1. inverse spinel MgGa2O4 (Imma), +1.5% uniaxial strain along [001]: PBEsol (remark: doubtful: the differences between the cells may be largely numerical noise or rounding) directional harmonic mean hole mass ⟨1/mh*⟩⁻¹ 0.859 m_0
2. CsPdIn (F4̄3m), at 1.5 GPa: MS2 computed band gap Eg 0.00 eV
3. NaSi₅ (P4̄2₁m): PBEsol formation energy from the elements 0.11 eV per atom
4. MoFe₂B₄ (Immm), -1.5% uniaxial strain along [001]: PBEsol maximum distance from Mo to its first-shell neighbors 2.433 angstrom, average Poisson strain 0.406 %